Calculations on MgB16N16 [P2/m] with r2SCAN yield a magnetization M of 0.00 μB/atom.
With r2SCAN, we obtain for monoclinic Mo$_{3}$S$_{5}$Se$_{5}$Te$_{2}$Ti$_{3}$ [#8] a magnetization M of 0.00 μB/atom.
Calculations on triclinic AcBa$_{13}$LaO$_{42}$Sn$_{13}$ [#1] with B3LYP yield a magnetization M of 0.00 μB/atom.
Calculations on cubic Cs$_{2}$GdH$_{6}$Na [#225] with r2SCAN+rVV10 (remark: the magnetic order is undecided) yield a magnetization M of 0.00 μB/atom.
With r2SCAN+rVV10, we obtain for tetragonal BeIn$_{2}$S$_{4}$ [#82] a magnetization M of 0.00 μB/atom.
Calculations on orthorhombic Al$_{2}$Fe$_{2}$Mn [#65] with r2SCAN yield a magnetization M of 0.00 μB/atom.
With r2SCAN, we obtain for monoclinic CoSb$_{2}$ [#14] (remark: the magnetic order is undecided) a magnetization M of 0.05 μB/atom.
With r2SCAN, we obtain for tetragonal RuZn$_{3}$ [#139] a magnetization M of 0.00 μB/atom.
With r2SCAN, we obtain for orthorhombic AlFeSi [#43] a magnetization M of 0.33 μB/atom.
With HSE06, we obtain for monoclinic GeInO$_{10}$TiTl$_{3}$ [#11] a magnetization M of 0.00 μB/atom.
With r2SCAN, we obtain for TiZnTeO6 [P321] a magnetization M of 0.00 μB/atom.
Calculations on Cs2Sc2Ti3O10 [C2/c] with r2SCAN+U+rVV10 yield a magnetization M of 0.00 μB/atom.
With r2SCAN, we obtain for tetragonal Cr$_{2}$N$_{13}$W$_{10}$ [#127] a magnetization M of 0.00 μB/atom.
With r2SCAN, we obtain for Cu4S3 [P21212] (remark: the magnetic order is undecided) a magnetization M of 0.03 μB/atom.
With r2SCAN+rVV10, we obtain for Tl2Mg3Te4 [P-3m1] a magnetization M of 0.00 μB/atom.
Calculations on hexagonal ScZn$_{2}$ [#191] with r2SCAN yield a magnetization M of 0.00 μB/atom.